{"compound": "ordered Sr0.5Ca0.5ZrO3", "space_group": "#121", "method": "DFT (PBEsol)", "enthalpy of formation [eV/atom]": -3.38}
{"compound": "Nb1 O4 Ti1", "space_group": "#65", "method": "DFT (PBEsol)", "enthalpy of formation [eV/atom]": -2.91}